Computed values

RuO(SeO3) (space group C2/m) | r2SCAN+rVV10 | volumetric mass density 5.63 g/cm^3 | decomposition energy (negative if stable) 31 meV per atom | cohesion energy 4.43 eV per atom
β-NaFeO2-type LiGaSe2 | DFT-r2SCAN | volumetric mass density 4.16 g/cm^3 | decomposition energy (negative if stable) -81 meV per atom | cohesion energy 3.42 eV per atom; vs measured: density = 4.24 g/cm³ (single crystal, calculated from X-ray cell)
Ra2LuBiO6 (space group Fm-3m) | r2SCAN+rVV10 | volumetric mass density 9.72 g/cm^3 | decomposition energy (negative if stable) -121 meV per atom | cohesion energy 5.42 eV per atom
UTcB4 (space group Cmmm) | DFT-r2SCAN | volumetric mass density 10.23 g/cm^3 | cohesion energy 6.70 eV per atom | DOS(E_F) 0.33 per eV per atom
Mn11ZrSi16O48 (space group C222) | r2SCAN+U+rVV10 | volumetric mass density 3.98 g/cm^3
cubic perovskite SrTaO3 | DFT-r2SCAN | volumetric mass density 8.02 g/cm^3 | decomposition energy (negative if stable) 74 meV per atom | cohesion energy 6.78 eV per atom | DOS(E_F) 0.22 per eV per atom
Tl2MoSe4 (space group Pnma) | r2SCAN+rVV10 | volumetric mass density 6.50 g/cm^3 | decomposition energy (negative if stable) 91 meV per atom | cohesion energy 3.52 eV per atom
AcRuP (space group P63/mmc) | r2SCAN+rVV10 | volumetric mass density 9.08 g/cm^3 | decomposition energy (negative if stable) 209 meV per atom | cohesion energy 5.65 eV per atom | DOS(E_F) 0.91 per eV per atom
KOH (space group Cmc21) | DFT-r2SCAN | volumetric mass density 2.29 g/cm^3 | decomposition energy (negative if stable) -184 meV per atom | cohesion energy 3.45 eV per atom; vs measured: KOH (P21/m): cohesive energy = 980.82 kJ/mol (enthalpy of atomisation at 298.15 K); KOH (α, P21/m): density = 2.12 g/cm³ (298 K)
CaHfO3 (space group Cmcm) | DFT-r2SCAN | volumetric mass density 7.12 g/cm^3 | decomposition energy (negative if stable) 65 meV per atom | cohesion energy 6.98 eV per atom
K2SnAs2S6 (space group P-3) | DFT-PBE | volumetric mass density 3.04 g/cm^3 | decomposition energy (negative if stable) -14 meV per atom | cohesion energy 3.27 eV per atom; vs measured: K2SnAs2S6 (phase not stated): density = 3.18 g/cm³ (calculated from X-ray cell)
K2Ca2CuO2(CO3)2 (space group Fmmm) | DFT-r2SCAN | volumetric mass density 3.14 g/cm^3 | decomposition energy (negative if stable) 79 meV per atom | cohesion energy 5.23 eV per atom
BaZr(BO3)2 (space group R-3) | DFT-PBE | volumetric mass density 4.26 g/cm^3 | decomposition energy (negative if stable) -23 meV per atom | cohesion energy 6.87 eV per atom
NaNiO2 (space group C2/c) | r2SCAN+U | volumetric mass density 4.83 g/cm^3; vs measured: NaNiO2 (monoclinic low-temperature form, C2/m): density = 4.72 g/cm³
LiCa2Si (space group P63/mmc) | DFT-r2SCAN | volumetric mass density 1.99 g/cm^3 | decomposition energy (negative if stable) 109 meV per atom | cohesion energy 2.90 eV per atom | DOS(E_F) 0.36 per eV per atom
NaTlTeSe2 (space group Cmc21) | r2SCAN+rVV10 | volumetric mass density 6.04 g/cm^3 | decomposition energy (negative if stable) 45 meV per atom | cohesion energy 2.82 eV per atom
Cu2CoI4 (space group I-42m) | r2SCAN+U+rVV10 | volumetric mass density 5.46 g/cm^3 | decomposition energy (negative if stable) 6 meV per atom
carbon nitride imide (C2HN3) | DFT-r2SCAN | volumetric mass density 3.22 g/cm^3 | decomposition energy (negative if stable) 336 meV per atom | cohesion energy 5.07 eV per atom
CaCr3O4 (space group Pm-3n) | DFT-PBE | volumetric mass density 4.76 g/cm^3 | cohesion energy 5.22 eV per atom
NaLi2NbO4 (space group I-42m) | DFT-r2SCAN | volumetric mass density 3.40 g/cm^3 | decomposition energy (negative if stable) 46 meV per atom | cohesion energy 5.27 eV per atom
CsPrHgSe3 (space group Cmcm) | DFT-r2SCAN | volumetric mass density 5.84 g/cm^3 | decomposition energy (negative if stable) -21 meV per atom; vs measured: density = 6.153 g/cm³ (orthorhombic, 153 K, calculated from X-ray cell)
Fr2GeH6 (space group Fm-3m) | DFT-r2SCAN | volumetric mass density 5.12 g/cm^3 | decomposition energy (negative if stable) 45 meV per atom
Na3ThCl6F (space group P63mc) | r2SCAN+rVV10 | volumetric mass density 3.57 g/cm^3 | decomposition energy (negative if stable) 37 meV per atom | cohesion energy 4.20 eV per atom
AgCd(CO3)F (space group P-6c2) | DFT-r2SCAN | volumetric mass density 5.36 g/cm^3 | decomposition energy (negative if stable) 76 meV per atom | cohesion energy 4.36 eV per atom
Hf2AsI2 (space group R-3m) | DFT-PBE | volumetric mass density 7.44 g/cm^3 | decomposition energy (negative if stable) 73 meV per atom | cohesion energy 4.51 eV per atom | DOS(E_F) 0.27 per eV per atom
ordered Zr0.5Ti0.5N (space group R-3m) | DFT-r2SCAN | volumetric mass density 6.43 g/cm^3 | decomposition energy (negative if stable) 52 meV per atom | cohesion energy 6.88 eV per atom | DOS(E_F) 0.39 per eV per atom
LiGeIrO4 (space group Imma) | DFT-r2SCAN | volumetric mass density 7.42 g/cm^3 | decomposition energy (negative if stable) 49 meV per atom | cohesion energy 4.98 eV per atom
SOCl3 (space group P1) | r2SCAN+D4 | volumetric mass density 1.98 g/cm^3 | decomposition energy (negative if stable) 32 meV per atom
FrCuF3 (space group C2) | DFT-r2SCAN | volumetric mass density 6.42 g/cm^3 | decomposition energy (negative if stable) 7 meV per atom
LaCo2Si3 (space group Cmcm) | DFT-r2SCAN | volumetric mass density 6.37 g/cm^3 | cohesion energy 5.16 eV per atom | DOS(E_F) 0.44 per eV per atom
Mn2BC (space group Cmcm) | DFT-r2SCAN | volumetric mass density 6.48 g/cm^3 | decomposition energy (negative if stable) 89 meV per atom | cohesion energy 5.24 eV per atom | DOS(E_F) 0.40 per eV per atom
Li2CaC (space group R-3m) | DFT-r2SCAN | volumetric mass density 2.02 g/cm^3 | decomposition energy (negative if stable) 536 meV per atom | cohesion energy 2.80 eV per atom | DOS(E_F) 0.09 per eV per atom